formula  symmetry  method  result
orthorhombic La2O2(O2)  No. 38  r2SCAN  electron mass (along a) 0.41 m_e; electron mass (along b) 1.2 m_e; electron mass (along c) 1.8 m_e
Cs3LiPu2S6  C2/m  r²SCAN+rVV10  electron mass (along a) 7.7 m_e; electron mass (along b) 11 m_e
monoclinic Dy5C2Br9  No. 14  r²SCAN+rVV10  electron mass (at 17° from the normal to the ab plane) 2.7 m_e; electron mass (at 17° from a) 20 m_e
tetragonal Pb2IBrF2  No. 99  r²SCAN+rVV10  electron mass (in the ab plane) 0.38 m_e; electron mass (along c) 0.42 m_e
rhombohedral TlAg2RhBr6  No. 148  r²SCAN+rVV10  electron mass (in the ab plane) 0.91 m_e; electron mass (along c) 1.1 m_e
triclinic C29H33BNO2P  No. 1  r²SCAN+rVV10  electron mass (at 20° from the normal to the ac plane) 2.5 m_e; electron mass (at 19° from c) 4.8 m_e; electron mass (at 21° from [1−11]) 8.8 m_e
Cs3SrCd2Cl9  P-3m1  r²SCAN+rVV10  electron mass (in the ab plane) 0.35 m_e; electron mass (along c) 0.54 m_e
orthorhombic Sr2HgAsP  No. 36  r²SCAN+rVV10  electron mass (along b) 0.12 m_e; electron mass (along c) 0.17 m_e; electron mass (along a) 0.18 m_e
NaCo(SO4)2  C2/m  r²SCAN+U  electron mass (along a) 2.6 m_e; electron mass (along b) 5.1 m_e
orthorhombic C3H10Mn2N2Se2  No. 36  r²SCAN+rVV10  electron mass (along c) 1.3 m_e; electron mass (along b) 3.1 m_e
monoclinic SrY2Te4  No. 10  r²SCAN+rVV10  electron mass (along b) 0.26 m_e; electron mass (along [101]) 0.31 m_e; electron mass (at 2° from [10−1]) 2.9 m_e
rhombohedral BiCuO2  No. 166  r2SCAN  electron mass (in the ab plane) 0.42 m_e; electron mass (along c) 0.45 m_e
trigonal TlAgICl  No. 156  r²SCAN+rVV10  electron mass (in the ab plane) 0.26 m_e; electron mass (along c) 1.0 m_e
rhombohedral Rb4Sm3NpS8  No. 166  r²SCAN+rVV10  electron mass (in the ab plane) 0.50 m_e; electron mass (along c) 0.74 m_e
monoclinic SnAs2O7  No. 14  r2SCAN  electron mass (along b) 0.48 m_e; electron mass (across that direction) 0.49 m_e
Rb3PrAc2S6  C2/m  r²SCAN+rVV10  electron mass (along b) 0.50 m_e; electron mass (normal to the ab plane) 0.61 m_e; electron mass (along a) 0.76 m_e